DFT results

## GaNbO4 (gallium niobium oxide) (C2/m, No. 12), fluorine on the oxygen site, lattice site 4i, frac. coords [0.14, 0, 0.02]
r²SCAN with HSE06 band edges results
remark: further charges may be stable
emission width at 300 K (hole capture at charge 0): 0.62 eV

## Ba3(AsO4)2 (R-3m), K on Ba's site, site 6c at 0 0 0.21
r²SCAN with HSE06 band edges results
remark: further charges may be stable
emission width at 300 K (electron capture at charge 0): 0.81 eV

## BaTi4O9 (barium titanium oxide) (Pmmn, No. 59), chlorine on the oxygen site, atomic position 4e: 0.25, 0.6, 0.94
r²SCAN with HSE06 band edges results
remark: further charges may be stable
emission width at 300 K (hole capture at charge 0): 0.60 eV

## chalcopyrite CdGeP2 (I-42d, No. 122), phosphorus-on-germanium antisite defect
r²SCAN with HSE06 band edges results
emission width at 300 K (hole capture at charge 0): 0.36 eV